Relaxed structures from a DFT study of interstitial O near the interface of amorphous ZrO2 on amorphous Al2O3

They can include metastable forms and reference structures, such as a clean host or a free molecule. Learned potentials proposed many of the starting structures, and made any amorphous part.

A periodic cell (Al52O159Zr40, charge +2), relaxed in r2SCAN:
251
Lattice="11 0 0 0 11 0 0 0 23.5601" pbc="T T T"
Al 3.252 7.139 0.098
O 0.656 4.497 0.179
Zr 10.969 6.535 0.2
Zr 4.581 2.207 0.396
Zr 1.049 9.454 0.385
O 7 7.223 0.536
O 2.264 0.134 0.601
O 9.551 3.085 0.571
O 3.683 5.419 0.59
Zr 8.084 1.76 0.814
O 10.014 8.269 1.068
Zr 7.972 8.891 1.078
Zr 4.421 9.98 1.067
O 1.571 7.562 1.343
O 4.316 7.781 1.447
O 8.545 10.909 1.445
O 7.405 4.966 1.581
O 0.803 1.915 1.691
O 6.256 9.813 1.778
Zr 5.332 5.778 1.858
O 4.331 1.033 1.984
O 4.971 3.645 1.991
O 10.154 5.831 2.132
Zr 10.967 3.772 2.171
O 0.685 9.841 2.399
O 6.951 1.604 2.608
Zr 2.045 0.577 2.777
O 3.282 9.848 2.776
Zr 10.617 8.077 3.043
O 1.603 4.302 3.06
O 8.456 8.927 3.142
Zr 2.95 7.907 3.303
Zr 8.278 5.328 3.365
O 3.924 6.13 3.389
O 6.631 6.676 3.392
Zr 7.4 10.766 3.456
Zr 5.184 2.373 3.555
O 9.479 3.588 3.604
O 1.206 7.072 3.957
O 3.303 1.575 4.11
O 9.065 0.711 4.213
O 6.929 3.896 4.213
O 9.37 6.953 4.404
O 0.994 0.747 4.515
O 6.029 9.536 4.473
Zr 2.657 4.951 4.579
O 4.396 3.871 4.698
Zr 7.437 7.918 4.884
Zr 8.352 2.49 5.025
O 10.886 8.977 4.955
O 6.51 1.408 5.174
O 3.419 8.294 5.281
Zr 10.408 10.833 5.507
O 1.801 3.379 5.658
O 7.502 5.953 5.729
O 8.462 9.651 5.692
Zr 2.41 1.432 5.967
Zr 5.823 4.707 5.963
Zr 10.886 7.124 6.001
O 1.564 5.889 6.117
Zr 4.798 9.459 6.161
O 4.218 0.438 6.311
O 10.039 1.968 6.293
O 10.151 5.166 6.309
O 4.141 5.845 6.438
O 7.639 3.434 6.726
O 6.499 8.297 6.692
O 1.458 10.83 6.791
O 4.85 3.225 7.195
Zr 0.705 4.112 7.2
Zr 5.844 1.426 7.415
O 1.044 8.091 7.405
Zr 8.447 5.228 7.54
Zr 2.876 6.946 7.514
Zr 7.878 9.627 7.612
O 10.041 10.435 7.561
O 7.861 0.759 7.714
O 9.3 7.322 7.687
O 1.55 2.312 7.945
O 5.874 10.358 7.941
O 6.376 5.329 7.996
O 3.715 8.785 7.984
Zr 9.637 1.562 8.268
O 9.984 3.727 8.44
Zr 0.909 9.9 8.387
O 1.487 5.513 8.499
O 4.06 1.026 8.94
Zr 5.056 4.224 9.005
O 6.22 2.487 9.226
O 3.91 6.225 9.415
Zr 4.388 10.045 9.535
O 0.076 0.657 9.552
O 8.562 5.572 9.6
O 8.644 9.324 9.551
O 3.185 3.722 9.743
Zr 2.286 1.77 9.797
Zr 9.463 7.344 9.889
O 2.27 10.449 9.887
O 9.016 2.115 10.147
O 1.678 7.689 10.094
O 0.386 8.394 10.096
O 5.97 8.497 10.1
Zr 2.036 5.351 10.417
O 0.869 3.674 10.619
Zr 9.625 4.014 10.622
O 5.868 10.939 10.772
Zr 4.776 7.18 11.036
Zr 5.667 1.905 11.095
O 5.56 4.146 11.057
O 10.714 6.005 11.056
Zr 7.419 9.652 11.19
O 3.754 8.914 11.312
Zr 10.253 0.881 11.488
O 3.746 1.712 11.462
O 8.561 7.834 11.596
O 1.347 1.451 11.794
Zr 1.685 9.039 11.798
O 8.285 0.366 11.954
O 3.169 6.179 12.021
O 8.293 4.413 12.124
O 6.329 6.532 12.197
O 10.244 2.772 12.279
Al 6.59 4.767 12.293
O 0.016 10.107 12.294
Al 0.954 3.201 12.377
Al 10.823 6.275 12.849
Al 2.818 1.295 12.936
O 6.517 2.174 12.919
O 1.123 7.509 13.047
Al 7.672 7.34 13.132
O 7.078 9.093 13.137
O 0.812 4.834 13.166
O 2.182 10.498 13.4
Al 8.167 1.386 13.512
O 2.284 2.934 13.564
O 9.183 6.285 13.656
O 4.317 0.665 13.79
O 9.9 0.786 13.833
Al 2.798 6.621 13.767
O 6.691 4.661 14.05
O 3.577 8.244 14.094
Al 0.366 10.725 14.108
Al 8.466 4.564 14.173
Al 5.674 1.571 14.42
Al 3.649 10.058 14.433
O 8.698 2.836 14.462
O 4.443 5.909 14.483
O 7.09 0.489 14.671
Al 6.952 9.722 14.794
Al 1.594 4.101 14.861
O 6.852 7.328 14.877
O 0.919 1.208 15.118
Al 10.278 2.146 15.106
Al 4.977 7.558 15.103
O 2.038 5.842 15.233
Al 5.427 4.682 15.265
O 5.261 9.518 15.341
O 10.871 3.868 15.442
O 10.861 9.659 15.402
O 5.215 2.909 15.483
O 8.272 9.194 15.83
O 8.466 5.221 15.951
O 3.148 10.824 15.954
Al 8.246 7.327 16.098
O 2.417 3.2 16.195
Al 2.247 1.333 16.292
O 10.015 7.095 16.358
O 9.657 1.238 16.492
Al 10.255 5.2 16.594
Al 9.356 10.435 16.568
Al 0.086 8.469 16.69
O 4.443 7.319 16.754
O 5.84 4.89 17.041
Al 2.265 6.248 16.988
Al 4.606 10.325 16.987
O 5.39 0.837 17.172
Al 5.514 2.521 17.266
O 1.623 7.884 17.355
O 7.272 2.896 17.465
Al 7.647 4.707 17.496
O 0.724 5.499 17.512
Al 8.496 1.679 17.724
O 7.413 7.067 17.671
O 10.35 9.678 17.829
O 8.082 10.985 17.829
Al 5.673 7.622 17.947
O 2.539 1.593 17.997
Al 2.541 3.426 17.984
O 5.796 9.36 17.998
O 9.566 4.404 18.109
O 3.201 5.217 18.093
O 3.491 9.617 18.238
O 2.15 10.258 18.375
O 4.418 3.186 18.587
Al 4.91 5.006 18.652
Al 2.025 8.592 18.936
Al 7.024 10.179 18.931
O 1.146 3.59 19.11
Al 0.104 5.074 19.189
O 9.05 2.065 19.321
O 7.551 5.061 19.268
O 5.336 6.636 19.353
Al 10.642 10.38 19.446
Al 2.49 0.624 19.543
Al 7.965 6.877 19.498
O 9.696 6.705 19.705
O 7.688 8.754 19.736
O 0.673 0.756 19.788
Al 8.775 3.817 19.781
O 0.549 8.941 19.915
O 6.652 0.4 20.244
O 1.071 6.222 20.197
O 2.946 7.907 20.236
Al 0.81 2.454 20.438
O 5.257 4.467 20.473
O 2.594 2.078 20.567
Al 3.886 3.236 20.604
O 9.345 10.759 20.564
Al 8.197 1.278 20.718
O 10.281 4.089 20.736
Al 10.916 7.499 20.654
O 3.633 10.653 20.688
O 7.792 3.049 21.088
Al 2.618 6.304 21.059
Al 5.64 6.086 21.217
O 7.225 6.905 21.245
Al 5.191 0.274 21.382
O 2.917 4.54 21.407
Al 7.175 8.652 21.425
Al 3.871 8.891 21.389
O 5 2.212 21.566
O 5.582 9.356 21.605
Al 6.31 3.453 21.847
O 4.261 6.958 21.977
O 0.356 2.39 22.188
O 10.965 8.026 22.349
Al 9.446 10.596 22.315
O 8.398 0.991 22.494
Al 10.267 3.82 22.597
O 6.27 5.044 22.64
O 8.304 9.277 22.62
O 1.883 6.358 22.718
O 9.346 5.466 22.928
O 3.041 8.927 23.061
O 10.983 10.916 23.075
O 4.992 0.302 23.176
Al 2.426 4.542 23.168
Al 1.217 1.52 23.514
O 6.517 2.661 23.499
O 2.7 2.77 23.482
Al 7.673 5.699 23.493

A periodic cell (Al52O159Zr40, charge +2), relaxed in r2SCAN:
251
Lattice="11 0 0 0 11 0 0 0 23.5601" pbc="T T T"
Al 3.257 7.138 0.096
O 0.656 4.498 0.178
Zr 10.968 6.535 0.201
Zr 4.581 2.206 0.397
Zr 1.048 9.455 0.384
O 6.998 7.222 0.536
O 2.263 0.134 0.6
O 9.55 3.086 0.571
O 3.684 5.419 0.589
Zr 8.084 1.76 0.814
O 10.009 8.268 1.066
Zr 7.969 8.892 1.077
Zr 4.42 9.98 1.068
O 1.564 7.564 1.349
O 4.314 7.781 1.448
O 8.543 10.909 1.444
O 7.404 4.967 1.581
O 0.803 1.916 1.691
O 6.254 9.813 1.779
Zr 5.332 5.777 1.859
O 4.33 1.033 1.984
O 4.971 3.644 1.992
O 10.153 5.83 2.131
Zr 10.967 3.773 2.172
O 0.681 9.845 2.396
O 6.949 1.603 2.606
Zr 2.043 0.578 2.777
O 3.278 9.847 2.776
Zr 10.615 8.082 3.04
O 1.603 4.304 3.059
O 8.455 8.928 3.141
Zr 2.948 7.906 3.303
Zr 8.279 5.329 3.365
O 3.922 6.129 3.389
O 6.631 6.676 3.392
Zr 7.4 10.766 3.457
Zr 5.184 2.371 3.555
O 9.48 3.59 3.605
O 1.2 7.075 3.962
O 3.302 1.576 4.11
O 9.065 0.713 4.211
O 6.929 3.896 4.212
O 9.37 6.955 4.402
O 0.994 0.747 4.516
O 6.028 9.536 4.472
Zr 2.66 4.946 4.579
O 4.398 3.87 4.7
Zr 7.438 7.919 4.883
Zr 8.352 2.491 5.026
O 10.884 8.981 4.952
O 6.51 1.408 5.173
O 3.418 8.294 5.28
Zr 10.407 10.835 5.507
O 1.799 3.378 5.657
O 7.503 5.954 5.728
O 8.459 9.654 5.69
Zr 2.41 1.432 5.968
Zr 5.825 4.706 5.964
Zr 10.895 7.124 5.99
O 1.569 5.887 6.116
Zr 4.799 9.458 6.16
O 4.219 0.437 6.31
O 10.04 1.969 6.293
O 10.153 5.173 6.312
O 4.144 5.846 6.438
O 7.642 3.436 6.726
O 6.498 8.296 6.691
O 1.459 10.829 6.791
O 4.852 3.224 7.195
Zr 0.705 4.112 7.2
Zr 5.843 1.424 7.417
O 1.043 8.089 7.403
Zr 8.448 5.233 7.541
Zr 2.878 6.944 7.515
Zr 7.88 9.623 7.612
O 10.041 10.435 7.56
O 7.861 0.758 7.714
O 9.29 7.33 7.69
O 1.552 2.312 7.944
O 5.874 10.355 7.941
O 6.377 5.328 7.997
O 3.715 8.784 7.983
Zr 9.636 1.562 8.268
O 9.985 3.727 8.44
Zr 0.908 9.899 8.386
O 1.489 5.513 8.499
O 4.059 1.024 8.937
Zr 5.057 4.222 9.005
O 6.219 2.485 9.227
O 3.911 6.224 9.415
Zr 4.388 10.044 9.534
O 0.076 0.658 9.551
O 8.563 5.572 9.6
O 8.646 9.329 9.553
O 3.186 3.721 9.744
Zr 2.286 1.769 9.796
Zr 9.463 7.346 9.888
O 2.27 10.448 9.886
O 9.016 2.116 10.147
O 1.678 7.689 10.093
O 0.386 8.394 10.095
O 5.971 8.496 10.099
Zr 2.037 5.351 10.417
O 0.869 3.674 10.618
Zr 9.626 4.015 10.621
O 5.867 10.939 10.772
Zr 4.777 7.179 11.036
Zr 5.668 1.904 11.098
O 5.561 4.146 11.057
O 10.715 6.006 11.056
Zr 7.419 9.652 11.191
O 3.754 8.914 11.311
Zr 10.253 0.881 11.487
O 3.747 1.71 11.461
O 8.56 7.835 11.595
O 1.348 1.451 11.794
Zr 1.685 9.039 11.796
O 8.284 0.368 11.955
O 3.17 6.179 12.021
O 8.294 4.413 12.124
O 6.329 6.532 12.198
O 10.244 2.772 12.279
Al 6.59 4.767 12.293
O 0.016 10.107 12.294
Al 0.954 3.2 12.376
Al 10.823 6.276 12.848
Al 2.818 1.295 12.936
O 6.517 2.174 12.922
O 1.124 7.509 13.046
Al 7.672 7.34 13.132
O 7.079 9.094 13.138
O 0.812 4.834 13.166
O 2.182 10.498 13.399
Al 8.167 1.386 13.513
O 2.284 2.934 13.564
O 9.183 6.286 13.656
O 4.317 0.665 13.791
O 9.9 0.786 13.833
Al 2.798 6.622 13.767
O 6.692 4.662 14.05
O 3.577 8.244 14.094
Al 0.366 10.725 14.108
Al 8.467 4.564 14.173
Al 5.673 1.571 14.423
Al 3.648 10.058 14.433
O 8.698 2.837 14.463
O 4.443 5.91 14.483
O 7.091 0.489 14.672
Al 6.952 9.722 14.794
Al 1.594 4.101 14.861
O 6.852 7.329 14.877
O 0.919 1.208 15.117
Al 10.278 2.146 15.106
Al 4.977 7.558 15.103
O 2.037 5.842 15.233
Al 5.427 4.683 15.265
O 5.261 9.518 15.342
O 10.871 3.869 15.443
O 10.861 9.659 15.402
O 5.215 2.91 15.484
O 8.272 9.194 15.831
O 8.466 5.222 15.951
O 3.147 10.823 15.954
Al 8.246 7.327 16.098
O 2.417 3.2 16.195
Al 2.247 1.333 16.292
O 10.015 7.095 16.358
O 9.657 1.238 16.493
Al 10.255 5.201 16.595
Al 9.356 10.436 16.568
Al 0.085 8.469 16.69
O 4.443 7.32 16.754
O 5.84 4.891 17.042
Al 2.265 6.249 16.988
Al 4.606 10.325 16.986
O 5.389 0.838 17.168
Al 5.514 2.522 17.266
O 1.623 7.884 17.355
O 7.272 2.896 17.466
Al 7.647 4.707 17.496
O 0.724 5.5 17.512
Al 8.496 1.68 17.724
O 7.413 7.068 17.671
O 10.35 9.678 17.829
O 8.081 10.986 17.829
Al 5.673 7.623 17.947
O 2.538 1.593 17.997
Al 2.541 3.426 17.984
O 5.796 9.361 17.999
O 9.566 4.404 18.11
O 3.2 5.217 18.093
O 3.492 9.618 18.24
O 2.15 10.258 18.376
O 4.417 3.186 18.587
Al 4.909 5.007 18.652
Al 2.025 8.592 18.936
Al 7.025 10.18 18.931
O 1.146 3.591 19.11
Al 0.104 5.074 19.19
O 9.05 2.065 19.321
O 7.551 5.062 19.268
O 5.335 6.637 19.354
Al 10.642 10.381 19.447
Al 2.49 0.625 19.543
Al 7.965 6.878 19.498
O 9.696 6.705 19.705
O 7.688 8.754 19.735
O 0.673 0.757 19.788
Al 8.775 3.817 19.781
O 0.548 8.941 19.916
O 6.651 0.401 20.244
O 1.07 6.222 20.199
O 2.946 7.908 20.237
Al 0.808 2.455 20.438
O 5.256 4.467 20.472
O 2.593 2.079 20.567
Al 3.886 3.236 20.605
O 9.345 10.759 20.565
Al 8.197 1.278 20.718
O 10.281 4.089 20.736
Al 10.916 7.499 20.654
O 3.632 10.654 20.689
O 7.791 3.049 21.088
Al 2.617 6.304 21.061
Al 5.64 6.086 21.216
O 7.224 6.905 21.245
Al 5.191 0.274 21.382
O 2.917 4.541 21.408
Al 7.174 8.653 21.424
Al 3.87 8.893 21.389
O 4.999 2.212 21.566
O 5.581 9.357 21.604
Al 6.31 3.453 21.847
O 4.262 6.958 21.977
O 0.356 2.391 22.188
O 10.966 8.027 22.35
Al 9.445 10.597 22.315
O 8.397 0.992 22.494
Al 10.267 3.821 22.598
O 6.271 5.044 22.638
O 8.302 9.277 22.62
O 1.884 6.36 22.721
O 9.346 5.466 22.928
O 3.041 8.927 23.061
O 10.982 10.917 23.074
O 4.992 0.302 23.177
Al 2.426 4.543 23.169
Al 1.217 1.52 23.514
O 6.516 2.661 23.499
O 2.7 2.771 23.483
Al 7.672 5.7 23.492

A periodic cell (Al52O159Zr40), relaxed in r2SCAN:
251
Lattice="11 0 0 0 11 0 0 0 23.5601" pbc="T T T"
Al 3.247 7.151 0.071
O 0.688 4.519 0.155
Zr 0.001 6.556 0.18
Zr 4.613 2.262 0.421
Zr 1.086 9.47 0.392
O 9.586 3.098 0.544
O 3.705 5.429 0.537
O 7.067 7.255 0.517
O 2.291 0.154 0.586
Zr 8.121 1.771 0.813
Zr 4.466 9.984 1.032
O 10.084 8.296 1.073
Zr 8.03 8.919 1.068
O 1.658 7.549 1.26
O 4.359 7.787 1.392
O 8.592 10.93 1.441
O 7.422 4.987 1.599
O 0.837 1.941 1.684
O 6.298 9.826 1.751
Zr 5.335 5.799 1.863
O 4.335 1.081 1.988
O 4.99 3.68 1.991
O 10.196 5.864 2.126
Zr 10.989 3.805 2.174
O 0.771 9.793 2.412
O 6.954 1.617 2.582
O 3.337 9.876 2.712
Zr 2.087 0.597 2.777
O 1.609 4.322 3.075
Zr 10.627 8.043 3.078
O 8.477 8.931 3.126
Zr 2.953 7.935 3.239
Zr 8.269 5.335 3.408
O 3.921 6.152 3.357
O 6.627 6.696 3.381
Zr 7.406 10.785 3.455
Zr 5.183 2.397 3.584
O 9.485 3.598 3.591
O 1.244 7.043 3.906
O 3.304 1.598 4.123
O 9.067 0.718 4.213
O 6.931 3.91 4.223
O 9.379 6.952 4.409
O 0.984 0.742 4.478
O 6.046 9.565 4.465
Zr 2.647 5.014 4.608
O 4.396 3.928 4.685
Zr 7.446 7.943 4.879
Zr 8.354 2.493 5.032
O 10.91 8.955 4.978
O 6.484 1.426 5.134
O 3.418 8.396 5.146
Zr 10.413 10.826 5.534
O 1.812 3.407 5.646
O 7.514 5.969 5.706
O 8.477 9.645 5.661
Zr 2.345 1.417 5.984
Zr 5.808 4.763 5.984
Zr 10.88 7.146 6.088
Zr 4.762 9.446 6.149
O 1.584 5.928 6.177
O 4.155 0.418 6.292
O 10.045 1.962 6.284
O 10.179 5.165 6.298
O 4.146 5.921 6.45
O 7.705 3.447 6.722
O 6.49 8.306 6.667
O 1.312 10.861 6.786
O 4.858 3.257 7.181
Zr 0.733 4.125 7.216
Zr 5.765 1.421 7.425
Zr 8.483 5.236 7.548
O 1.09 8.089 7.47
O 7.794 0.803 7.629
Zr 7.814 9.689 7.584
O 9.938 10.456 7.59
Zr 2.866 6.906 7.697
O 9.371 7.317 7.657
O 1.581 2.328 7.915
O 5.827 10.363 7.93
O 6.418 5.304 7.975
O 3.749 8.753 7.972
Zr 9.56 1.61 8.259
O 10.008 3.73 8.436
Zr 0.767 9.877 8.466
O 1.527 5.454 8.558
O 3.997 1.016 8.889
Zr 5.091 4.221 9.027
O 6.186 2.425 9.214
O 4.096 6.069 9.423
O 0.026 0.747 9.527
O 8.412 9.284 9.496
Zr 4.324 10.058 9.543
O 8.607 5.583 9.579
Zr 2.255 1.785 9.79
O 3.213 3.659 9.774
O 2.211 10.434 9.84
Zr 9.493 7.443 9.915
O 8.933 2.16 10.128
O 0.073 8.726 10.064
O 5.8 8.504 10.152
O 2.298 7.417 10.295
Zr 2.115 5.34 10.507
O 0.832 3.692 10.648
Zr 9.617 4.04 10.621
O 5.85 10.963 10.69
Zr 5.637 1.903 11.108
O 5.607 4.06 11.063
O 10.692 6.064 11.091
Zr 4.501 7.273 11.081
Zr 7.3 9.615 11.186
Zr 10.209 0.826 11.471
O 3.714 1.631 11.453
O 3.699 9.124 11.47
O 8.484 7.848 11.601
Zr 1.582 8.948 11.588
O 1.304 1.42 11.769
O 8.241 0.327 11.945
O 8.268 4.458 12.142
O 3.273 5.911 12.201
O 6.2 6.565 12.198
O 10.181 2.709 12.268
Al 6.546 4.832 12.274
O 10.963 10.088 12.326
Al 0.891 3.154 12.378
Al 2.762 1.213 12.918
O 6.503 2.127 12.927
Al 10.81 6.27 12.874
O 1.172 7.446 13.039
Al 7.584 7.34 13.119
O 0.704 4.765 13.207
O 6.977 9.09 13.156
O 2.128 10.469 13.421
Al 8.142 1.354 13.511
O 2.224 2.867 13.565
O 9.143 6.307 13.682
O 4.303 0.615 13.768
Al 2.789 6.574 13.815
O 9.843 0.743 13.867
O 6.648 4.628 14.037
Al 8.434 4.551 14.134
O 3.602 8.187 14.139
Al 0.332 10.663 14.092
Al 5.644 1.537 14.389
Al 3.616 10.012 14.396
O 8.664 2.821 14.469
O 4.412 5.866 14.646
O 7.055 0.476 14.704
Al 6.899 9.71 14.807
Al 1.543 4.031 14.861
O 6.81 7.295 14.891
O 0.86 1.157 15.139
Al 10.232 2.096 15.119
O 1.987 5.772 15.244
Al 4.96 7.521 15.174
Al 5.427 4.62 15.29
O 5.243 9.505 15.436
O 10.815 9.625 15.424
O 5.216 2.832 15.528
O 10.836 3.807 15.486
O 8.234 9.161 15.807
O 3.163 10.818 15.929
O 8.436 5.204 15.962
Al 8.221 7.298 16.087
O 2.373 3.132 16.21
Al 2.159 1.252 16.324
O 9.999 7.061 16.39
O 9.633 1.186 16.522
Al 10.239 5.167 16.601
Al 9.307 10.384 16.56
Al 0.078 8.448 16.712
O 4.377 7.372 16.831
Al 2.244 6.169 16.988
Al 4.497 10.325 17.037
O 5.852 4.867 17.053
Al 5.5 2.455 17.306
O 1.622 7.789 17.346
O 5.343 0.776 17.388
O 7.251 2.848 17.496
Al 7.648 4.641 17.492
O 0.717 5.416 17.528
Al 8.475 1.63 17.741
O 7.351 7.169 17.669
O 1.531 10.214 17.828
O 7.98 10.955 17.795
O 10.222 9.593 17.86
O 2.54 1.549 18.013
Al 2.536 3.378 17.987
Al 5.615 7.649 18.009
O 9.56 4.363 18.11
O 3.205 5.161 18.084
O 5.497 9.383 18.228
O 2.974 10.088 18.353
O 4.425 3.165 18.613
Al 4.922 4.984 18.644
Al 1.989 8.639 18.854
Al 6.894 10.223 18.924
O 1.16 3.535 19.157
Al 0.124 5.024 19.21
O 7.571 5.091 19.235
O 9.076 2.054 19.312
O 5.315 6.599 19.366
Al 10.731 10.382 19.394
Al 2.626 0.571 19.53
Al 7.965 6.929 19.458
O 9.69 6.789 19.673
O 7.613 8.808 19.712
Al 8.784 3.827 19.773
O 0.821 0.673 19.878
O 0.611 8.953 19.925
O 3.007 7.946 20.113
O 1.087 6.234 20.153
O 6.676 0.422 20.278
Al 0.948 2.361 20.461
O 5.326 4.45 20.471
O 9.426 10.777 20.531
O 2.709 2.036 20.56
Al 3.958 3.234 20.591
Al 10.935 7.51 20.63
Al 8.243 1.272 20.715
O 10.246 4.19 20.739
O 3.731 10.635 20.694
Al 2.654 6.328 20.983
O 7.821 3.046 21.076
Al 5.674 6.086 21.2
O 7.24 6.929 21.204
O 2.956 4.549 21.342
Al 5.246 0.291 21.433
Al 7.204 8.671 21.424
Al 3.919 8.872 21.359
O 5.05 2.227 21.588
O 5.617 9.364 21.69
Al 6.356 3.467 21.857
O 4.272 6.975 21.914
O 0.398 2.422 22.16
O 10.975 8.035 22.326
Al 9.507 10.602 22.279
O 8.447 0.991 22.484
Al 10.292 3.854 22.576
O 6.314 5.07 22.634
O 1.906 6.364 22.642
O 8.363 9.288 22.595
O 9.368 5.489 22.943
O 3.06 8.94 23.015
Al 2.45 4.562 23.111
O 0.022 10.94 23.073
O 5.046 0.355 23.206
O 2.729 2.792 23.449
Al 1.245 1.541 23.515
O 6.564 2.691 23.506
Al 7.705 5.709 23.524
